Simulation summary

crystal	system	functional	remark	⁹¹Zr isotropic hyperfine coupling constant [MHz]
monoclinic zirconium(IV) oxide	nitrogen–chlorine complex (NO–ClO), charge -1, spin 1/2, on the O site with 4 Zr at a mean 2.21 Å and the O site with 3 Zr at a mean 2.09 Å, about C1 symmetry, nucleus: Zr with 6 O at 2.10 to 2.28 Å and 1 Cl at 2.42 Å, with the most spin	PBEsol on HSE06 geometries	hardly checked against measurements for such a metal; much of the isotropic part may be the PAW potential's error; the isotropic part is numerically unsure by about 3 MHz; the orbital term is left out, and may be large; the isotropic part lacks core polarization	35.1